Computed values

reaction Ni(iPr-amd)2* → Ni(CH3CH(CH3)NC(CH2)NCH(CH3)CH3)(iPr-amd)* + H* on Ni/Si-terminated NiSi(111) precovered with 0.6 iPr-amd per nm², 1.54 nm² cell, iPr-amd: N,N'-diisopropylacetamidinate
functional: optB88-vdW//rev-vdW-DF2
remark: the same calculation in rev-vdW-DF2 missed its lab check on clean surfaces' barriers; the clean surface was searched harder than the layer; it binds differently on the clean surface
transition-state energy relative to that on the clean surface, both referenced to the gas phase: 1.24 eV

monoclinic ZrO2 (P21/c), Cl on O's site next to interstitial H, charge -1, at a 3-fold site of O, C1 symmetry
functional: RPBE at r²SCAN's lattice
shortest H–Zr bond length at the defect (72-site supercell, single k-point): 1.947 Å

monoclinic HfO₂ (P2₁/c, no. 14), silicon–tungsten complex (Si_{Hf}–W_{Hf}), spin state with total moment 1 μB for defect charge -1 and 2 μB for defect charge -2, metastable form of the defect at charge -1
functional: HISS
remark: may be a broken-symmetry spin state; this method missed its lab check
charge-state transition level (2−/−) referenced to the VBM: 5.40 eV
charge-state transition level (2−/−) under the CBM: 1.18 eV

gaseous PtH(CH3)3(CO)
functional: ωB97X-D3(BJ)
remark: a species has a lower, rearranged form
μ: 1.92 D

Si-substituted InN (P63mc, In-site dopant fraction 2.78%, dopant density 8.9×10²⁰ cm⁻³), periodic dopants in charge state q = 0, undoped lattice parameters from r2SCAN, w/o SOC
functional: TASK on r²SCAN geometries
remark: the same calculation in HSE06 missed its lab check
Fermi level relative to the valence band maximum: 2.058 eV
doping-induced increase in optical bandgap: 1.636 eV
optical effective mass of the conduction electrons: 0.396 m₀
bare free-carrier plasmon energy: 1.76 eV

GaN(0001) with F at three quarters of a monolayer relative to the top Ga layer, etch step *GaF + *N + HF(g) + H2O(g) → *GaF-F + *N-H + H2O(g), where F is shared with Ga (HF splitting its H-F bond over GaF and N, with H2O as the proton's relay), initial N site coordination: 4 Ga at 1.95/1.97/1.98/1.99 Å, A_cell = 1.05 nm²
functional: r²SCAN+rVV10
remark: not checked against measurements; a barrierless path may exist; a higher saddle may lie on the way; a lower path may exist; other bonds change too; the barrier may be largely the molecule's release from another site; the polar slab has an unscreened field; the product isn't quite the equation's; the saddle covers only a later part of the step; the saddle covers only part of the step
reverse barrier from the adsorbed products: 1.37 eV

the gas-phase protolysis InF3 + (CH3)3CNH2 → In((CH3)3CNH)F2 + HF
functional: PBE0-D3(BJ)//ωB97X-D3(BJ)
molar reaction enthalpy Δ_rH at T = 298 K: 13.4 kJ mol⁻¹

wurtzite AlN (P63mc), C on N's site next to Ca on Al's site, charge 0, atom: Ca with 4 N at 2.20 to 2.89 Å and 1 C at 2.22 Å, part of the defect
functional: PBEsol ΔSCF on r²SCAN geometries
remark: such values missed their lab check, which had only other elements
Ca 2p BE shift referenced to the calcium-on-aluminum defect with charge -1: 0.98 eV